NbZn2Ga intermetallic (space group P4/mmm, No. 123), -1.5% uniaxial deformation along [100] / LAK / density of states within about 0.2 eV of the Fermi level 0.190 states/eV per atom / mean Fermi velocity 8.175 10⁵ m/s
SiSn (space group Pmma) / HSE06 / calculated band gap 0.27 eV
Ni3Sn4 (space group C2/m), at 5 GPa / PBEsol / density of states within about 0.2 eV of the Fermi level 0.388 states/eV per atom
NiZnTe (space group F-43m) / PET-OMat-S (machine-learned potential) / lowest optical phonon at the zone centre (negative if imaginary) 126.1 cm⁻¹